Task: estimate the r2SCAN meta-GGA result for Hf2 Sb1 Zr1 [Cmcm, No. 63].
Answer: volume 22.5 Å³/atom

Q: What does r²SCAN+rVV10 give for the (001) surface of InSbSe3 [Pnma]?
A: The semilocal electron affinity is 4.58 eV and the semilocal ionisation energy is 5.72 eV.

Task: estimate the r2SCAN meta-GGA result for η-carbide Nb4Ni2C.
Answer: volume 14.2 Å³/atom

Task: estimate the HSE06 hybrid DFT result for ZnSb2O4 [P42/mbc].
Answer: computed least direct gap 3.57 eV

Task: estimate the r2SCAN meta-GGA result for A-type Pr2O3 [P-3m1].
Answer: bulk modulus 130 GPa

Q: What does r²SCAN+rVV10 give for Ag1 Ga1 S3 Zn1 [I-42d, No. 122]?
A: The volume is 20.6 Å³/atom.

Task: estimate the r2SCAN meta-GGA result for Zn8CrTi7N16 [P1] (remark: the magnetic order is undecided).
Answer: largest atomic moment 1.54 μB, magnetisation 0.06 T and lead of parallel spins over the best other order 0.0 meV per magnetic atom

Task: estimate the r2SCAN meta-GGA result for a neutral S vacancy in AgZn2GaS4 [I-42m] (S-rich).
Answer: formation energy 2.89 eV

Q: What does r2SCAN meta-GGA give for a (221)-oriented surface of ordered Au2Te0.0625S0.9375 [P-43m, No. 215]?
A: The surface energy is 0.52 J/m2.

Q: What does r2SCAN meta-GGA give for Fe5 O14 Sr5 [C2/m, No. 12]?
A: The largest atomic moment is 3.52 μB, the magnetisation is 0.00 T, the size of the spin polarisation at Fermi level is 0.00 % and the lead of parallel spins over the best other order is -102 meV per magnetic atom.

Q: What does r²SCAN+rVV10 give for Al4SnSb2Te [I-42m]?
A: The density is 4.19 g/cm³, the energy above competing phases is 42 meV/atom and the cohesive energy is 3.50 eV/atom.

Q: What does r²SCAN+rVV10 give for MnPt7 [Fm-3m]?
A: The volume is 15.0 Å³/atom.